Task: estimate the r2SCAN meta-GGA result for TaInS2 (P63/mmc).
Answer: theoretical density 7.100 g/cc, average nearest-neighbor distance 2.566 Å, lattice parameter a 3.315 Å, length of lattice vector c 17.70 Å and ⟨d⟩ from the In site to its 2 NNs 2.869 Å

Q: What does DFT (PBEsol) give for lanthanum lutetium oxide (P3m1) (uniaxial strain ε = +2% along [0001])?
A: The softest optical mode frequency at q = 0 (negative if unstable) is 96.37 cm^-1, the ⟨ε∞⟩ is 4.747, the long-wavelength index of refraction (isotropic average) is 2.179 and the birefringence Δn (ne − no) is -0.042.

Q: What does PBE+D3(BJ) give for BiSb3Se4Te2 (Pm)?
A: The lattice parameter a is 7.167 Å, the lattice parameter b is 4.128 Å, the length of lattice vector c is 9.876 Å, the theoretical density is 6.707 g/cc, the average nearest-neighbor distance is 2.851 Å and the interaxial angle β in the conventional cell is 103.9 degrees.

Q: What does HSE06@PBE give for BiNbLi2O6 (R3) (-0.5% (0001) biaxial strain)?
A: The calculated energy band gap is 2.97 eV.